Simulation summary

compound, case, theory, remark, reaction barrier from the adsorbed state [eV], "transition-state level, with the zero of energy at the separated reactants [eV]", "reaction energy to the adsorbed products, relative to the separated reactants [eV]", reaction energy from the separated reactants to the separated products [eV], desorption energy of the gaseous by-product [eV]
amorphous SiO2 with 4.1 OH per 100 Å² of surface, "reaction CHO2* + H2O → HCOOH + OH* at a full inhibitor layer of HCOOH (bound by HCOOH + OH* → CHO2* + H2O; 4.1 per nm²), surface cell area 1.45 nm²", ωB97M-V//r2SCAN+rVV10, r2SCAN+rVV10 missed its lab check on layers' densities and losses; one patch of a glass that a learned potential made; the reference surface relaxed to a lower form; the slab has a lower form, 0.37, -0.17, -0.77, -0.25, 0.52